compound; symmetry; system; theory; remark; result; observed
trigonal Al2Ti4CP; No. 164; -; TPSS; -; electronic DOS g(E_F) 0.554 states/eV per atom; -
CsCl-type MnV; -; -; DFT (PBEsol); -; "electronic DOS g(E_F) 0.286 states/eV per atom; mean Fermi velocity ⟨v_F⟩ 5.970 10⁵ m/s"; -
yuanjiangite (SnAu); -; -; WC; -; "electronic DOS g(E_F) 0.332 states/eV per atom; mean Fermi velocity ⟨v_F⟩ 11.69 10⁵ m/s"; -
monoclinic Ba2SbVO6; No. 6; -; DFT (PBEsol); -; "electronic DOS g(E_F) 0.195 states/eV per atom; spin polarization around the Fermi energy 73.81 %"; -
simple cubic Ge; -; -; DFT (PBEsol); -; "electronic DOS g(E_F) 0.474 states/eV per atom; arithmetic mean of the Voigt and Reuss shear moduli 24.02 GPa; Hill Young's modulus E_H 65.39 GPa; elastic modulus C11 176.4 GPa; elastic modulus C12 29.60 GPa; elastic modulus C44 8.71 GPa"; Ge (Fd-3m): shear modulus = 55 GPa (polycrystal, 298 K), Young's modulus = 130 GPa
tetragonal SnFe4Ti2C; No. 123; ε_biax = -2.4% in the (100) plane; DFT-LDA; -; "electronic DOS g(E_F) 0.147 states/eV per atom; strain energy per atom 16.06 meV/atom; mean in-plane normal stress in the tension-positive convention -10.41 GPa"; -
cubic GeSb; No. 225; ε_biax = +2% in the (001) plane; RPBE+SOC; doubtful; electronic DOS g(E_F) 0.556 states/eV per atom; -
B11 CuTi; -; -; DFT (PBEsol); -; "electronic DOS g(E_F) 0.618 states/eV per atom; mean Fermi velocity ⟨v_F⟩ 3.931 10⁵ m/s; energy relative to the P-6m2 phase -243.3 meV/atom"; -